r2SCAN+rVV10 predicts that the band of the symmetric N-H stretch of NH2 bonded to Si (2 modes per cell) at the reacting site after the step N-H* + HfCl4 → N-HfCl3* + HCl on α-cristobalite SiO2(101) with 4.9 NH2 per nm² (1.6 nm² cell) (remark: such values missed their lab check in r2SCAN+rVV10; one of several forms of this termination; the product may have lower forms) has an intensity-weighted centroid of the harmonic frequencies of 3479 1/cm, a Morse-corrected vibrational frequency of 3321 1/cm and a harmonic wavenumber ν̃ of the deuterated analogue (D instead of H) of 2518 1/cm.

PBEsol predicts that the band of the antisymmetric Rh-C stretch of C bonded to O and three Rh (mixed with the skeletal bend at C bonded to O and three Rh; skeletal bend at Rh bonded to C and 9 Rh; 2 modes per cell) at the reacting site after the step CoCp(CO)2 → Co(C5H5)(CO)* + CO* on uncovered (111) face of rhodium (1.0 nm² cell) (remark: such values missed their lab check in r2SCAN+rVV10; the product may have lower forms) has an intensity-weighted centroid of the harmonic frequencies of 334 1/cm.

r2SCAN+rVV10 predicts that the band of the symmetric N-H stretch of NH2 bonded to Si (2 modes per cell) at the reacting site before the step N-H* + Hf(NEtMe)4 → N-Hf(NEtMe)3* + HNEtMe on (NH$_{2}$ + H)/Si(100)-(2×1) with one pair on every dimer and all pairs oriented alike along the row (1.2 nm² cell) has an intensity-weighted centroid of the harmonic frequencies of 3479 1/cm, a Morse-corrected vibrational frequency of 3320 1/cm and a harmonic wavenumber ν̃ of the deuterated analogue (D instead of H) of 2515 1/cm.

PBEsol predicts that the band of the C-C stretch of CH bonded to two C and Ru (mixed with the bend of CH bonded to two C and Ru; the highest in wavenumber of 4 such; 4 modes per cell) at the reacting site after the step RuCp2 → C10H9Ru* + H* (RuCp2 dissociates at a C-H bond of a ring) on uncovered (0001) face of ruthenium (1.0 nm² cell) (remark: such values missed their lab check in r2SCAN+rVV10; the product may have lower forms) has an intensity-weighted centroid of the harmonic frequencies of 1357 1/cm.

PBEsol gives the band of the antisymmetric C-H stretch of CH2 bonded to C and Zn (mixed with the antisymmetric C-H stretch of CH3 bonded to C; one mode per cell) at the reacting site after the step ZnEt2 → ZnEt* + Et* on uncovered (110) face of molybdenum (1.1 nm² cell) (remark: such values missed their lab check in r2SCAN+rVV10; the product may have lower forms) a harmonic frequency of 2991 1/cm.

rev-vdW-DF2 gives the band of the twist of CH2 bonded to C and Si (mixed with the rock of CH3 bonded to C; one mode per cell) at the reacting site after the step O-H* + Si(nPr)Cl3 → O-Si(nPr)Cl2* + HCl on hydroxyl-covered (0001) face of alpha-Al$_{2}$O$_{3}$ with 15.3 bridged OH groups/nm² (1.4 nm² cell) (remark: such values missed their lab check in r2SCAN+rVV10; the product may have lower forms) a harmonic frequency of 997 1/cm.

PBEsol gives the band of the antisymmetric N-H stretch of weakly hydrogen-bonded NH2 bonded to Hf and Si (one mode per cell) at the reacting site after the step N-H* + HfCl4 → N-HfCl3* + HCl on β-Si3N4(0001) with 6.0 NH2 and 6.0 NH per nm² (1.5 nm² cell) (remark: such values missed their lab check in r2SCAN+rVV10; the product may have lower forms) a harmonic frequency of 3452 1/cm.

PBEsol at r2SCAN's lattice predicts that Ti on Hf's site next to interstitial H in monoclinic HfO2 (space group P21/c) (charge 0, C1 symmetry, local vibrational mode: the 2nd highest of 3, a bend or wag of H across its bond to O) has a harmonic vibrational frequency of 944 1/cm.